DFT results

With DD-r²SCANH with spin-orbit coupling, we obtain for Ca5Cu2Ga2As4S2 [R3m] an excess of the smallest direct bandgap over the fundamental bandgap at the DD-r2SCANH level of 0.00 eV.
With DD-r²SCANH, we obtain for orthorhombic SiS2 [Ibam] an excess of the smallest direct bandgap over the fundamental bandgap at the DD-r2SCANH level of 0.39 eV.
Calculations on ZrS3 [P21/m] with DD-r²SCANH with spin-orbit coupling yield an excess of the smallest direct bandgap over the fundamental bandgap at the DD-r2SCANH level of 0.09 eV.
Calculations on Ca2CuGa3P4 (calcium copper gallium phosphide) [R3m] with DD-r²SCANH with spin-orbit coupling yield an excess of the smallest direct bandgap over the fundamental bandgap at the DD-r2SCANH level of 0.48 eV.
Calculations on Rb6PtTe2 [Immm] with DD-r²SCANH with spin-orbit coupling yield an excess of the smallest direct bandgap over the fundamental bandgap at the DD-r2SCANH level of 0.00 eV.
Calculations on BaTa2O6 (barium tantalum oxide) [P-31m] with DD-r²SCANH with spin-orbit coupling yield an excess of the smallest direct bandgap over the fundamental bandgap at the DD-r2SCANH level of 0.18 eV.
Calculations on HfGeO4 [I4_1/amd] with DD-r²SCANH with spin-orbit coupling yield an excess of the smallest direct bandgap over the fundamental bandgap at the DD-r2SCANH level of 0.00 eV.
With DD-r²SCANH with spin-orbit coupling, we obtain for LiCa3YMg3SeS7 [R3m] an excess of the smallest direct bandgap over the fundamental bandgap at the DD-r2SCANH level of 0.00 eV.
With DD-r²SCANH with spin-orbit coupling, we obtain for Ba3V2O8 [R-3m] an excess of the smallest direct bandgap over the fundamental bandgap at the DD-r2SCANH level of 0.18 eV.
Calculations on Rb2Ti(IO3)6 [R-3] with DD-r²SCANH with spin-orbit coupling yield an excess of the smallest direct bandgap over the fundamental bandgap at the DD-r2SCANH level of 0.18 eV.
With DD-r²SCANH with spin-orbit coupling, we obtain for K3TlTiO2F4 [I4mm] an excess of the smallest direct bandgap over the fundamental bandgap at the DD-r2SCANH level of 1.04 eV.
Calculations on ordered SrSn0.5Ge0.5S2 [Cm] with DD-r²SCANH with spin-orbit coupling yield an excess of the smallest direct bandgap over the fundamental bandgap at the DD-r2SCANH level of 0.00 eV.
With DD-r²SCANH with spin-orbit coupling, we obtain for Ba16TiOsW6O40 [P1] an excess of the smallest direct bandgap over the fundamental bandgap at the DD-r2SCANH level of 0.00 eV.
Calculations on Na3Ba2Th3F18 (sodium barium thorium fluoride) [Im-3m] with DD-r²SCANH with spin-orbit coupling yield an excess of the smallest direct bandgap over the fundamental bandgap at the DD-r2SCANH level of 0.03 eV.
Calculations on (CO2)2(SO3) [P21] with DD-r²SCANH yield an excess of the smallest direct bandgap over the fundamental bandgap at the DD-r2SCANH level of 0.20 eV.
With DD-r²SCANH with spin-orbit coupling, we obtain for SbS2 [C2/m] an excess of the smallest direct bandgap over the fundamental bandgap at the DD-r2SCANH level of 0.30 eV.
Calculations on Rb2Cr2O7 [C2/c] with DD-r²SCANH with spin-orbit coupling yield an excess of the smallest direct bandgap over the fundamental bandgap at the DD-r2SCANH level of 0.00 eV.
Calculations on BaLa2AlO4N [I4/mcm] with DD-r²SCANH with spin-orbit coupling yield an excess of the smallest direct bandgap over the fundamental bandgap at the DD-r2SCANH level of 0.06 eV.
Calculations on LiCu2TaSe4 (lithium copper tantalum selenide) [P-42m] with DD-r²SCANH with spin-orbit coupling yield an excess of the smallest direct bandgap over the fundamental bandgap at the DD-r2SCANH level of 0.45 eV.
Calculations on Al3O4(OH) [C2] with DD-r²SCANH yield an excess of the smallest direct bandgap over the fundamental bandgap at the DD-r2SCANH level of 0.00 eV.
Calculations on Na3SbO4 [P2/c] with DD-r²SCANH with spin-orbit coupling yield an excess of the smallest direct bandgap over the fundamental bandgap at the DD-r2SCANH level of 0.01 eV.
Calculations on GaBF4 [Pnma] with DD-r²SCANH with spin-orbit coupling yield an excess of the smallest direct bandgap over the fundamental bandgap at the DD-r2SCANH level of 0.01 eV.
With DD-r²SCANH with spin-orbit coupling, we obtain for orthorhombic LaScO3 an excess of the smallest direct bandgap over the fundamental bandgap at the DD-r2SCANH level of 0.00 eV.
Calculations on Hf3MoTe3O2F16 [C2] with DD-r²SCANH with spin-orbit coupling yield an excess of the smallest direct bandgap over the fundamental bandgap at the DD-r2SCANH level of 0.00 eV.